Simulation summary

TaCl3Br (space group C2/m) / SevenNet-0+D3(BJ) (machine-learned potential) / G_H: 6.72 GPa / polycrystalline Young's modulus (Hill): 17.72 GPa / Poisson's ratio ν_H in the Hill approximation: 0.319
CaLa2TiO6 (space group R-3) / DFT (r2SCAN) / photon energy at which the absorption coefficient reaches 10 μm⁻¹: 4.054 eV / power reflection coefficient at 589 nm: 15.08 % / n(589 nm): 2.270 / k (589 nm): 0.000 / n(193 nm): 2.356 / k (193 nm): 0.893
KNbO3 (space group Pm-3m), +1% uniaxial strain along [001] / hybrid DFT (HSE06) / theoretical density: 4.709 g/cm3 / average nearest-neighbor distance: 2.156 Å / minimum first-shell distance around O: 1.987 Å / distance from O to its farthest first-shell neighbor: 2.010 Å / average lateral strain: -0.165 % [measured: unstrained KNbO3 (cubic perovskite, Pm-3m): density = 4.634 g/cm³ (calculated from crystal structure)]
RuNi2Cu5 (space group C2/m) / AM05 (remark: doubtful: the smearing may have much effect on the result) / near-Fermi-level density of states (DOS, window half-width ≈ 0.2 eV): 1.139 states/eV per atom / electron spin polarization in an energy window around E_F: -11.66 % / maximum local spin moment: 0.379 μ_B
ordered SnSe0.5Te0.5 (space group Cm), -0.5% uniaxial strain along [100] / DFT (r2SCAN) / calculated lowest direct bandgap: 0.904 eV
CoPd3Ni4 (space group P4/mmm) / EAM (force field) / min. optical phonon freq. at Γ (imag. as negative): 63.16 cm⁻¹
InB3N4 (space group Amm2), +1.5% biaxial strain in the (010) plane / GFN1-xTB (tight binding) (remark: doubtful: it relaxed to a cell whose proportions differ from the given one's by over 8%) / volume: 12.1 Å³ per atom
Li2CdTe2 (space group P21/m) / vdW-DF3-opt1 / hole conductivity effective mass (directional harmonic mean): 0.503 mₑ
Cs2MgSnSe4 (space group I-42m) / DFT (r2SCAN) / volume: 33.6 Å³ per atom
CrAl3 (space group I4/mmm), +2% uniaxial strain along [001] / hybrid DFT (HSE06) (remark: not the ground state) / near-Fermi-level density of states (DOS, window half-width ≈ 0.2 eV): 0.233 states/eV per atom / electron spin polarization in an energy window around E_F: -25.00 % / maximum local spin moment: 3.157 μ_B
SbAlO3 (space group R3m) / DFT (r2SCAN) / E_f: -2.31 eV atom⁻¹
In3VO7 (space group R3m), -1% biaxial strain in the (0001) plane / hybrid DFT (HSE06) / calculated lowest direct bandgap: 4.390 eV / strain energy E_s: 1.007 meV per atom / average in-plane stress (tensile positive): -0.879 GPa